At the DFT-r2SCAN level, a nearest-neighbor Si_La–N_O pair in hexagonal La2O3 (charge +3, at a 4-fold site of O, C1 symmetry, local vibrational mode: the 4th highest of 5) (remark: its lab check passed, but had no case like this) shows a Δω_harm (²⁸Si→³⁰Si at defect Si) of -6.1 cm^-1.
According to r²SCAN+rVV10, the band of the C-H stretch of CH bonded to two C and Hf (10 modes per cell) at the reacting site before the step O-Hf(C5H5)2Cl* + H2O → O-Hf(C5H5)2(OH)* + HCl (earlier: HfCp2Cl2 binds at O-H and loses Cl as HCl) on hydroxylated α-cristobalite SiO2(101) (single silanols, 4.9 OH/nm²) (simulation cell of 1.6 nm²) (remark: not checked against measurements) has an integrated IR absorption intensity per cell, polarised along the surface normal of 15 km/mol.
At the r²SCAN+rVV10 level, polar Pca2₁ HfO2 containing Tb on 18.8% of cation sites together with compensating O-site vacancies on 4.69% of O sites (no applied stress, random alloy modelled by one Hf26Tb6O61 SQS, single-domain, axis convention: 1 the longest axis, 3 parallel to P on the fluorite-referenced branch) (remark: not checked against measurements; the polar phase is strongly distorted) shows an elastic stiffness constant C44 of 77 GPa, an elastic stiffness constant C55 of 65 GPa and an elastic stiffness constant C66 of 82 GPa.
According to DFT-r2SCAN, a Ga atom (neighbours O at 1.80, 1.84, 1.84 and 1.94 Å; nearest metal Ga at 3.29 Å; 2.43 Å from the defect) at interstitial H (charge +1; as a hydroxyl; nearest metals Ga at 2.4 Å, In at 2.6 Å, In at 2.7 Å, In at 3.4 Å and In at 3.6 Å) in In-Ga-O in the amorphous phase (In:Ga at. ratio 3:1) (remark: not checked against measurements; a learned potential made the glass; without the cell's charged background, about 0.2 eV higher per unit of positive charge; with the core hole its sign may differ) has an initial-state Ga 1s core-level binding energy shift relative to the Ga average in the defect-free film of 0.65 eV and a change in the atom's initial-state Ga 1s binding energy on introducing the defect of 0.68 eV.
At the DFT-HSE06 level, a nearest-neighbor Zn_Ga–Mn_Ga pair in wurtzite GaN in P63mc (energetically preferred configuration in each charge state) (remark: not checked against measurements) shows a Fermi level above EV at which the stable charge state changes between +1 and 0, for a hydrostatic volume change of -1.5% of 0.919 eV, a Fermi level above EV at which the stable charge state changes between +1 and 0, for a hydrostatic volume change of +1.5% of 0.886 eV, an ε(+1/0) − E_VBM at -2% biaxial (001) strain of 0.948 eV, an ε(+1/0) − E_VBM at +2% biaxial (001) strain of 0.725 eV, an ε(+1/0) − E_VBM for the lowest-energy orientation under [100] uniaxial stress at -1% strain of 0.843 eV and an ε(+1/0) − E_VBM for the lowest-energy orientation under [100] uniaxial stress at +1% strain of 0.823 eV.
According to HSE06 on r²SCAN geometries, a Ga atom (bonded to 5 O; 3.69 Å from the defect) at interstitial H (charge +1; as a hydroxyl; nearest metals Ga at 2.5 Å, Ga at 2.7 Å, Ga at 2.7 Å, In at 2.7 Å and Ga at 3.3 Å) in amorphous In-Ga oxide (In:Ga = 1:2) (remark: such values missed their lab check; a learned potential made the glass) has a ⁷¹Ga quadrupolar coupling constant C_Q of -23.8 MHz.
At the level of a collision-limit estimate on PBE0-D3(BJ) with Lindemann falloff, the gas-phase reaction CoH(PF3)4 → CoH(PF3)3 + PF3 (remark: not checked against measurements) shows a lg(k_upper / s⁻¹) at 300 °C, 100 Pa of N2 of 2.3.
According to r²SCAN+rVV10, the reaction Sn-O + NH3 → Sn-NH2 + H-O of one molecule with one Sn-O bond in vitreous SnO2 (transition state, at a typical 2.12 Å Sn–O bond, attacked Sn bonded to 6 O, leaving O to 4 Sn at 95°, 100° and 117° to the bond) (remark: a learned potential made the glass; other bonds change too) has a Bader charge on Sn at the site of attack of 2.54 e, a partial charge (Bader) on the leaving O of -1.28 e, an AIM charge on the nitrogen atom from the reactant molecule of -1.39 e and a Bader charge on the transferred H atom of 0.58 e.
At the RPBE//r²SCAN+rVV10 level, the reaction HF(g) → F(surface) + 1/2 H2(g) on initially unpassivated ruthenium (10-10) surface with fluorine adsorbed to an areal density of 26.2 atoms/nm² (cell area 0.92 nm²) (remark: r2SCAN+rVV10 missed its lab check; a rebuilt layer, which a real surface needn't reach; its electronic state is in doubt; r2SCAN+rVV10's magnetism here may be an artefact) shows a mean differential reaction energy over the range from zero to this coverage of 0.57 eV.
At the DFT (LDA) level, polar o-Hf0.5Zr0.5O2 with 6.25% of the cations replaced by Sn ((111) film, -2% biaxial strain, Hf15Zr15Sn2O64 SQS cell, homogeneous polarization switching via the tetragonal phase) (remark: the same calculation in r2SCAN+rVV10 missed its lab check; real films switch at far lower fields) shows an intrinsic coercive field for forward switching, from the steepest slope of the energy path of 11.6 MV/cm and an intrinsic coercive field from the maximum slope of the switching path, backward of 11.5 MV/cm.
At the HSE06 on r²SCAN+rVV10 geometries level, rock salt-type AlN:Li,P (8.33% Li, 8.33% P, relative to all cations) (fully relaxed Al40Li4P4N48 supercell, one special quasi-random structure) (remark: this method missed its lab check) shows a calculated energy gap (counting any defect levels) of 3.7 eV.
According to DFT-r2SCAN, an indium dangling bond with two As neighbours and one O neighbour plus an added F atom, near an Al2O3/InAs(001) (In-terminated) interface (0.5 Å deep in InAs, measured from interface 2, its cation-terminated (001) bottom face adjoining Al2O3) (remark: one site in one model; shallow levels aren't counted; a lower structure may be missing; the passivant also bonds to other atoms; includes a wider rearrangement of the stack) has an equilibrium defect charge state across the full band gap of InAs of 0.00 e.
At the ωB97M-V/SMD//B3LYP-D4 level, H2O2/F⁻-mediated oxidation of the Ge-Ge bond of GeH2(GeH3)-GeH3 (cluster model for Ge) in water (3 additional explicit water molecules, 1 M preassociated etchant, single-step oxidation) (remark: this method missed its lab check) shows a transition-state Gibbs free energy relative to separated reactants, formation of 2 Ge-O bonds with Ge-Ge and O-O cleavage and H transfer at 25 °C of 167.5 kJ mol⁻¹.
At the r²SCAN-D4/SMD//B3LYP-D4 level, the aqueous cleavage of the Si-O bond of Si(OH)3-OTi(OH)3 (a cluster model of a silicate of Ti) by water (helped by H3PO4) (3 further explicit waters, etchant at 1 mol/L, associative path) (remark: this method missed its lab check; the metal has fewer neighbors than in many solids, so may react far more easily than its film; the metal may hold too few waters; forms with a further bridge, which can be much lower, were left out) shows a free energy of activation ΔG_act (25 °C, max. rise from reactants or any prior minimum) of 83.8 kJ mol⁻¹ and a log10 of the per-bond transition state theory rate in s⁻¹ at 25 °C in 1 M etchant of -1.9.
According to HSE06 (partly with r²SCAN force constants) + T-matrix and Boltzmann transport, a Br_C center in 3C-CSi in F-43m (defect charge +1, concentration 1e20 cm⁻³, carrier-phonon scattering not included) (remark: the same calculation in r2SCAN missed its lab check on dopants that give free carriers; the defect's scattering is probably a little low; from a small supercell, whose images affect the defect strongly) has a mode-averaged phonon-defect scattering rate at 2 THz with only the interatomic force constants (IFCs) perturbed of 0.14 ns⁻¹, a mode-averaged phonon-defect scattering rate at 3 THz with only the interatomic force constants (IFCs) perturbed of 0.98 ns⁻¹, a mode-averaged phonon-defect scattering rate at 4 THz with only the interatomic force constants (IFCs) perturbed of 5.2 ns⁻¹, a mode-averaged phonon-defect scattering rate at 6 THz with only the interatomic force constants (IFCs) perturbed of 250 ns⁻¹, a mode-averaged phonon-defect scattering rate at 8 THz with only the interatomic force constants (IFCs) perturbed of 110 ns⁻¹ and a mode-averaged phonon-defect scattering rate at 12 THz with only the interatomic force constants (IFCs) perturbed of 100 ns⁻¹.
According to BEEF-vdW on rev-vdW-DF2 geometries, an ordered monolayer of the aminosilane C16H34F3NSi (O-H* + R-SiMe2(NMe2) → O-SiMe2R* + HNMe2, R = 12,12,12-trifluorododecyl) on hydroxylated α-Al2O3(0001) slab with 15.3 bridging OH per nm² of surface (molecular coverage 3.41 nm⁻², 2 per periodic cell) (remark: not checked against measurements) has a reaction energy per molecule relative to the uncoated surface and gas-phase molecules (negative = favorable) of 0.37 eV.